- Ti2MnIr2CoAl2 (P-4m2): r²SCAN (remark: doubtful) energy of formation -0.83 eV/atom
- Na2Li2HfS2O2 (C2/m): r²SCAN energy of formation -2.06 eV/atom
- FeCu2 (P21/m), +4.5% shear strain between [100] and [010]: GGA-PBEsol (remark: not the ground state) mean distance to the nearest neighbour 2.475 Å, shortest distance from Cu to its first shell of neighbours 2.480 Å, longest distance from Cu to its first shell of neighbours 2.615 Å
- RbTiBr3 (P63/mmc): GGA-PBEsol density of states within about 0.2 eV of the Fermi level 0.540 states/eV per atom, spin polarisation near the Fermi level 77.61 %, largest spin moment on one atom 1.021 μB
- Sn3Ge4SeTe6 (C2/m): PET-OMat-S (machine-learned potential) volume 29.1 Å³/atom
- La4Cu4O4SSe3 (P4mm), -0.8% uniaxial strain along [110]: HSE calculated band gap 2.77 eV
- Ti5Ag3Ga2 (P3m1): PET-OMat-S (machine-learned potential) (remark: without LO-TO splitting) top optical phonon 272 cm-1
- ZrFe5B2 (Immm), no spin: DFT-LDA volume 10.0 Å³/atom
- RbMgBiCl6 (P312), at 3 GPa: WC calculated band gap 3.90 eV
- Ti4Ru3Al (Pmmm): r²SCAN lattice constant a 3.113 Å, lattice constant b 4.361 Å, lattice constant c 8.702 Å, density 7.333 g/cm³, mean distance to the nearest neighbour 2.643 Å
- LiBi2NbSe6 (C2/m): GGA-PBEsol (remark: doubtful: the gap is so narrow that the bands may be inverted) hole mass (harmonic mean over directions) 0.334 m_e
- Ag6InSb (I4/mmm): HISS calculated band gap 0.00 eV
- Ru3CoCu6Al2 (Cm), +1.5% uniaxial strain along [010]: GGA-PBEsol longest distance from Cu to its first shell of neighbours 3.080 Å, mean transverse strain -0.648 %
- CuGa2Te4 (Ama2): DFT-LDA density of states within about 0.4 eV of the Fermi level 0.377 states/eV per atom
- CaV2In4 (I4/mmm): PET-OMat-S (machine-learned potential) (remark: not the ground state) energy of formation -0.02 eV/atom
- Ta2C3 (Cmcm), on the lattice of Ta2B3: r²SCAN mean distance to the nearest neighbour 1.847 Å, mean distance from the C site to its first shell of neighbours 1.902 Å
- CsAs4N3O6 (P6/mmm), +5.4% shear strain between [1-100] and [11-20]: HSE calculated smallest direct gap 4.416 eV, energy relative to the unstrained cell 6.419 meV/atom, shear stress 2.140 GPa
- Na2Ba2UO2S4 (P-1), +3% biaxial strain in the (001) plane: DD-r²SCANH calculated smallest direct gap 3.280 eV
- VWZn (P3m1): MS-PBEl density of states within about 0.2 eV of the Fermi level 0.730 states/eV per atom, mean Fermi velocity 3.062 10⁵ m/s
- MgCdSTe (R3m): GGA-PBEsol bulk modulus 46 GPa
- Mn2AlGaGe2 (Imma), spins ferromagnetic: AM05 density of states within about 0.4 eV of the Fermi level 0.594 states/eV per atom, spin polarisation near the Fermi level -42.08 %, largest spin moment on one atom 1.674 μB
- WCrPd4 (P4/mmm): r²SCAN (remark: not the ground state; doubtful) density 12.70 g/cm³, mean distance to the nearest neighbour 2.664 Å, lattice constant a 2.723 Å, lattice constant c 11.67 Å, mean distance from the Cr site to its 12 nearest neighbours 2.645 Å
- Cr3W2 (C2/m): DFT-LDA (remark: doubtful: it includes the strain energy of another functional's geometry) energy of formation 0.12 eV/atom
- A15 V3Au (Pm-3n), +0.5% uniaxial strain along [001]: AM05 density of states within about 0.2 eV of the Fermi level 1.804 states/eV per atom